First-principles data

bare Ru(0001), reaction RuO4 → RuO3* + O* at a full inhibitor layer of methanethiol (bound by MeSH → CH3S* + ½ H2; 6.3 per nm²), 1.57 nm² cell, gas at 10 Pa by transition-state theory on optB88-vdW//r²SCAN+rVV10 (remark: not checked against measurements; an unconfirmed saddle; other bonds change too; the adsorbed precursor is ionized, so this holds only at about one per cell; the inhibitors move aside, over an unknown barrier; with estimated vibrations) -> log10 of the net turnover frequency in s⁻¹ at 150 °C, neglecting competing reactions 4.3, log10 of the net turnover frequency in s⁻¹ at 250 °C, neglecting competing reactions 4.3, log10 of the net turnover frequency in s⁻¹ at 350 °C, neglecting competing reactions 4.2
amorphous Si3N4 with 4.3 NH2 and 4.3 NH per nm², reaction [C4H7O2]* + Ru(EtCp)2 → EtCp* + [C4H7O2]Ru(EtCp) (Ru(EtCp)2 = bis(ethylcyclopentadienyl)ruthenium) at a full inhibitor layer of butanoic acid (bound by nPrCOOH + NH2* → C4H7O2* + NH3; 4.3 per nm²), 1.16 nm² cell, gas at 10 Pa by transition-state theory on optB88-vdW//r²SCAN+rVV10 (remark: not checked against measurements; from a constrained structure, not a true saddle; its edge-sharing tetrahedra may be unusually reactive; one patch of a glass that a learned potential made; the final products' energy is unknown; the slab has a lower form; with estimated vibrations) -> log10 of the net turnover frequency in s⁻¹ at 150 °C, neglecting competing reactions -88.0, log10 of the net turnover frequency in s⁻¹ at 250 °C, neglecting competing reactions -71.5, log10 of the net turnover frequency in s⁻¹ at 350 °C, neglecting competing reactions -60.2
clean copper (111) surface, reaction [CH3S]* + Hf(NMe2)4 → NMe2* + [CH3S]Hf(NMe2)3 (Hf(NMe2)4 = tetrakis(dimethylamido)hafnium) at a full inhibitor layer of methanethiol (bound by MeSH → CH3S* + ½ H2; 6.1 per nm²), less one molecule per cell,, 1.48 nm² cell, gas at 10 Pa by transition-state theory on r²SCAN+rVV10 (remark: not checked against measurements; with estimated vibrations) -> log10 of the net turnover frequency in s⁻¹ at 150 °C, neglecting competing reactions -9.6, log10 of the net turnover frequency in s⁻¹ at 250 °C, neglecting competing reactions -7.3, log10 of the net turnover frequency in s⁻¹ at 350 °C, neglecting competing reactions -5.8
amorphous HfO2 with 6.7 OH/nm², reaction [C5HF6O2]* + Hf(NMe2)4 → NMe2* + [C5HF6O2]Hf(NMe2)3* (Hf(NMe2)4 = tetrakis(dimethylamido)hafnium) at a full inhibitor layer of hexafluoroacetylacetone (enol) (bound by Hhfac + OH* → C5HO2F6* + H2O; 2.5 per nm²), 1.19 nm² cell, gas at 10 Pa by transition-state theory on optB88-vdW//r²SCAN+rVV10 (remark: not checked against measurements; from a constrained structure, not a true saddle; one patch of a glass that a learned potential made; the final products' energy is unknown; with estimated vibrations) -> log10 of the net turnover frequency in s⁻¹ at 150 °C, neglecting competing reactions -39.1, log10 of the net turnover frequency in s⁻¹ at 250 °C, neglecting competing reactions -32.9, log10 of the net turnover frequency in s⁻¹ at 350 °C, neglecting competing reactions -28.6